Computed values

Formula, Symmetry, System, Theory, Theoretical widest gap near the Fermi level [eV], Theoretical gap between filled and empty levels [eV]
Pb7S3Se4, C2/m, "N incorporated on the S sublattice (site 2 of 2), 1 in 9", HSE06, 0.738, 0.000
CdHgSTe, I212121, "Ga substituting for Hg, 1 in 8", HSE06, 0.581, 0.000